crystal & case & theory & remark & dissociation energy for release of a free F atom, defect charge q = +5 in both initial and final states [eV] & F binding energy with E$_F$ at the valence band edge of a-InGaZnO$_4$ (free-atom reference, positive = bound) [eV] & fluorine binding energy (positive when bound, relative to the free atom) for a midgap Fermi level in amorphous InGaZnO$_4$ [eV] & binding energy of F relative to a free F atom (positive if bound), Fermi level at the CBM of amorphous InGaZnO$_4$ [eV] \\
\hline
carbon substituting for oxygen together with added fluorine near the amorphous SiO$_2$/amorphous InGaZnO$_4$ interface & 4.0 Å into the amorphous InGaZnO4 from interface 1 & HSE06 hybrid DFT & one site in one model; includes a wider rearrangement of the stack; an unsure charge correction; not checked against measurements & 6.49 & 1.74 & 3.06 & 4.34 \\